When Ru substituting for Si at the (011) twin boundary in MnP-type NiSi (one solute atom per 0.66 nm²) is calculated with PBEsol (remark: not checked against measurements), the segregation energy at the most stable site, relative to a substitutional site in bulk NiSi (negative = favorable segregation) is -0.15 eV.
We ran r2SCAN on Cu substituting for Si at the coincidence interface of Pnma NiSi(010) with Ta-terminated WC-type TaN(0001) (substituting on the most open Si site, one solute atom per 1.42 nm², matched at 5:19 surface cells, rotated by 7.4°, TaN strained by 3.5% and -3%) (remark: not checked against measurements; an idealized interface, with no sites tried inside the TaN) and found that its segregation energy E_seg (zero: solute substituting in bulk NiSi, negative: bound) is -0.86 eV.